Simulation summary

DFT-r2SCAN run on tetragonal Al2CuRe2 in I4/mmm finished: volume = 14 Å³ per atom
DFT-r2SCAN run on cubic GaCo7 in Fm-3m finished: formation energy = 0.0 eV per atom
DFT-r2SCAN run on hexagonal ZnBaGe in P6_3/mmc finished: density = 5.48 g/cm³, energy above competing phases = -64 meV/atom, states at Fermi level = 0.18 per eV per atom
DFT-PBE run on orthorhombic InFeCo2Se4 in I2_12_12_1 finished: volume = 23 Å³ per atom